| Formula | Symmetry | System | Theory | Remark | Result |
|---|---|---|---|---|---|
| Ge₄N₈SiSn | Pm | - | DFT-PBEsol | doubtful | hole mass (harmonic mean over directions) 4.053 m_e |
| Ni2GeSi | Pmn21 | - | DFT-PBEsol | doubtful: it includes the strain energy of another functional's geometry | formation energy -0.47 eV/atom |
| GeSiTi | C2/c | (100) face, slab thickness = 8.5 Å | DFT (r2SCAN) | - | work function 4.26 eV |
| Sn₂V | Fddd | (010) face, slab thickness = 4.7 Å | DFT-PBE | - | density of states within about 0.2 eV of the Fermi level 0.962 states/eV per atom |